DFT results

## Rh₂InSn₃ (001) surface in Fmm2, no. 42, sites: 2
RPA, on RPBE's structures results
CO adsorption energy (RPA): -0.69 eV

## Ac₂Te₂O₇ (111) surface in Fd3̄m, no. 227
r²SCAN results
remark: perhaps lowered by a distortion
E_surf: 0.21 J/m2

## HfS2 in P-3m1, neutral S vacancy, S-rich
r²SCAN results
ΔE_f: 4.02 eV

## HgCd₃Te₄ in P4̄3m, no. 215
r²SCAN+rVV10 results
mean atomic volume: 34.6 Å³ per atom

## ScMoO4 in Pbcn
r²SCAN+U results
mean atomic volume: 11.5 Å³ per atom

## LuPd (101) surface in Cmcm, no. 63
r²SCAN+rVV10 results
E_surf: 1.47 J/m2

## NaSn₂F₉ in P3̄c1, no. 165
r²SCAN results
bulk modulus: 18 GPa

## Si₂C in P4₂/ncm, no. 138, temperature: 300, carriers: holes, doping: 19
r²SCAN results
hole POP scattering rate at 300 K (undoped crystal): 1.1 per ps
electronic contribution to the dielectric constant as entered in AMSET: 9.2
ε_s (AMSET input): 10.8
ħω_po: 91 meV
longitudinal elastic constant c_l (input to AMSET): 293 GPa

## Cu₂AlTe₃ in Imm2, no. 44
r²SCAN results
bulk modulus: 57 GPa

## SnGe₆As in P3̄m1, no. 164
r²SCAN, for its lowest face results
surface formation energy per unit area: 0.12 J/m2
ionization potential of the surface: 4.88 eV

## Cu₄ZrTe₄ in I4̄2m, no. 121
r²SCAN+rVV10 results
mean atomic volume: 24.4 Å³ per atom

## RbNa₂Ba₂H₄Br₂F in I4/mmm, no. 139
r²SCAN results
theoretical density: 3.75 g/cm3
energy of cohesion: 3.06 eV per atom

## SiOS₃ in P3₁, no. 144
r²SCAN results
theoretical density: 1.80 g/cm3
decomposition energy ΔE_d (compound minus competing phases): 104 meV atom⁻¹
energy of cohesion: 4.30 eV per atom

## Cu₈Ir₄Te₇I₈ in P3m1, no. 156
r²SCAN results
theoretical density: 6.92 g/cm3
decomposition energy ΔE_d (compound minus competing phases): 110 meV atom⁻¹
energy of cohesion: 3.32 eV per atom
electronic density of states at the Fermi level N(E_F): 0.24 per eV per atom

## Sc₃InB₄Sb₂ in P3̄m1, no. 164
r²SCAN results
magnetic moment: 0.00 Bohr magnetons per atom

## Li₅NbO₅ in C2/m, no. 12, nitrogen incorporated on the oxygen sublattice (NO)
r²SCAN, against HSE06's band edges results
classical capture barrier: 0.29 eV
acceptor-related emission peak energy: 1.29 eV

## GdY₁₇FeGa₅O₃₆ in Cm, no. 8
r²SCAN results
remark: the magnetic order is undecided
highest magnetic moment on any atom: 6.85 Bohr magnetons
saturation magnetisation μ_0M_s: 0.03 T
energetic preference for ferromagnetism over the lowest-lying alternative ordering: -6 meV per magnetic atom

## Sc₃B₄Sb in P6̄m2, no. 187
r²SCAN results
calculated VBM–CBM gap: 0.00 eV

## ThCr2Si2-type YIr₂Si₂
r²SCAN results
theoretical density: 10.73 g/cm3
decomposition energy ΔE_d (compound minus competing phases): -95 meV atom⁻¹
energy of cohesion: 6.72 eV per atom
electronic density of states at the Fermi level N(E_F): 0.35 per eV per atom

## CsNd8Co8Si8 in Cmmm
r²SCAN+rVV10 results
formation energy: -0.57 eV per atom

## ZrTaIr₂GeSb (201) surface in P4̄m2, no. 115
r²SCAN results
remark: may be polar
E_surf: 2.04 J/m2

## NaSnP in R3m
r²SCAN+rVV10 results
formation energy: -0.37 eV per atom

## InAs₃O₉ in P2₁/c, no. 14
HSEsol results
formation energy: -1.34 eV per atom

## NiMo2O7 in P-1
r²SCAN+U+rVV10 results
bulk modulus: 88 GPa